First-principles data

a polar o-phase (Pca21) HfO2 (001) layer between two grounded Si-terminated WSi2 (001) contacts (8 cation planes thick, tetragonal WSi2 strained to fit the film, abrupt single-domain model, polarization counted from cubic fluorite) was studied in TASK on r²SCAN+rVV10 geometries (remark: the same calculation in r2SCAN+rVV10 missed its lab check; includes any change in the interface's bonding), where its electron barrier change ΔΦn upon polarization switching (away from the electrode minus toward it) equals -0.76 eV.